Computed values

Crystal	Space group	Case	Functional	Remark	Result	expt.
Ag₅Sn	C2	-	DFT-r2SCAN	-	lattice constant a 8.908 Å; lattice constant b 5.105 Å; lattice constant c 5.683 Å; density 9.984 g/cm³; mean distance to the nearest neighbour 2.931 Å; β of the conventional cell 122.1 °	-
Ag₂Cl₆InNa	R3	-	PET-OMat-S (machine-learned potential)	-	lowest optical phonon at the zone centre (negative if imaginary) 30.22 cm⁻¹	-
AlBN2	P-4m2	-3% uniaxial strain along [100]	rVV10	-	energy relative to the unstrained cell 12.90 meV/atom; uniaxial stress, positive in tension -16.78 GPa	-
chlorotrifluoromethane	Cmc2₁	-	BLYP+D3(BJ)	without LO-TO splitting	highest zone-center phonon 1074 cm-1	-
C₂RhY	Amm2	uniaxial strain ε = +2% along [010]	DFT-r2SCAN	without LO-TO splitting	highest zone-center phonon 1412 cm-1	-
BiBr₆Na₂Rb	R3	-	PET-MAD-S 1.6 (machine-learned potential)	-	lowest optical phonon at the zone centre (negative if imaginary) 38.38 cm⁻¹	-
TiW₂	Cmme	-	PET-OMat-S (machine-learned potential)	-	volume 16 Å³/atom	-
CoNi₃PdPt	R3m	-	DFT-r2SCAN	-	density of states within about 0.4 eV of the Fermi level 1.055 states/eV per atom; spin polarisation near the Fermi level -75.53 %; highest zone-centre vibration of the computed cell 404.3 cm⁻¹; largest spin moment on one atom 2.154 μB	-
As₃Ga₂In₂Sb	Amm2	-	PBE0	-	volume 27 Å³/atom	-
Al₅As₄In₂Sb₃	R3m	-	SCAN+rVV10	doubtful: it includes the strain energy of another functional's geometry	formation energy -0.3 eV/atom	-
eta-AuSn4	Ccce	+1.6% biaxial strain in the (010) plane	DFT-PBEsol	without LO-TO splitting	highest zone-center phonon 138 cm-1	-
Y6Ge2TeSe3	C2	-	DFT-r2SCAN	-	mean distance from Te to its 6 nearest neighbours 3.054 Å; mean distance from Se to its 6 nearest neighbours 2.959 Å	-
AgIn₂Zn	Pm	-	DFT-PBEsol	-	bulk modulus 63 GPa	-
strontium hexafluorotitanate	R3̄m	-	DFT-PBEsol	doubtful	hole mass (harmonic mean over directions) 2.813 m_e	-
magnesium metasilicate	P2₁/m	-	RPA@r²SCAN	-	formation energy -3.1 eV/atom	MgSiO3 (enstatite, Pbca): formation enthalpy = -1549 kJ/mol (298 K)
Sn3Ge4C	P3m1	at 6 GPa	DFT-PBEsol	-	density of states within about 0.2 eV of the Fermi level 0.134 states/eV per atom	-